Simulation summary

Formula & Symmetry & Case & Method & Remark & Result \\
\hline
amorphous InGaZnO$_4$ & - & In atom (bonded to 5 O; 3.72 Å from the defect) at an O vacancy holding one H (charge -1; as H on metal; the missing O was bonded to 1 In and 2 Ga; nearest metals Ga at 1.5 Å, Zn at 1.6 Å, Zn at 2.3 Å, Ga at 2.5 Å and Ga at 3.0 Å) & LAK on r²SCAN geometries & such values missed their lab check, which had only other elements; a learned potential made the glass; metals trap two of the electrons, and in HSE06 such forms are almost never as stable as charge +1 & quadrupole coupling constant C_Q of ¹¹⁵In 275 MHz \\
bare amorphous HfO$_2$ substrate & - & MoO2Cl2 adsorbed on a full inhibitor layer of butanethiol (bound by BuSH → C4H9S* + H*; 0.8 per nm²), lateral cell area: 1.19 nm² & transition-state theory on optB88-vdW//r²SCAN+rVV10 & not checked against measurements; one patch of a glass that a learned potential made; with estimated vibrations & activation energy of non-dissociative desorption at 400 °C (Arrhenius) 2.20 eV; log10(k$_{des}$/s⁻¹) for molecular desorption at 250 °C -2.6; log10(k$_{des}$/s⁻¹) for molecular desorption at 400 °C 2.2; log10(k$_{des}$/s⁻¹) for molecular desorption at 550 °C 5.1 \\
Rh & Fm-3m & Br on Rh's site & LAK + defect scattering theory & - & specific residual resistivity (dilute limit) 4.28 μΩ cm per at.% \\
V_O–N complex near the a-Al$_2$O$_3$/a-InGaZnO$_4$ interface & - & distance from interface 1 into the amorphous InGaZnO$_4$: 1.5 Å & HSE06 hybrid DFT & one site in one model; a nearby site is lower; a lower state of another sort isn't counted; a lower structure may be missing; the passivant doesn't stay bonded at the defect; the defect moves or rebonds away from this site; its depth differs with its charge; not checked against measurements & binding energy of N relative to a free N atom (positive if bound), Fermi level at the VBM of amorphous InGaZnO$_4$ 5.99 eV; energy required to remove the N atom to a free atom, with the Fermi level at midgap of amorphous InGaZnO$_4$ 3.36 eV \\